At the revTPSS level, LiLuPdGe (F-43m, #216) shows a computed largest gap near E_F of 0.373 eV and a computed E_LUMO − E_HOMO of 0.373 eV.
At the HSE06 level, Sn at the Si position (Sn_Si) in davemaoite (CaSiO3) (Pm-3m, #221) (substitution level 1/8) shows a computed largest gap near E_F of 5.338 eV and a computed E_LUMO − E_HOMO of 5.338 eV.
At the PBEsol+D3(BJ) level, SrCO3 (Imm2, #44) shows a computed largest gap near E_F of 4.409 eV and a computed E_LUMO − E_HOMO of 4.409 eV.
At the r2SCAN0 level, Fr2SiCl6 (Fm-3m, #225) shows a computed largest gap near E_F of 5.803 eV and a computed E_LUMO − E_HOMO of 5.803 eV.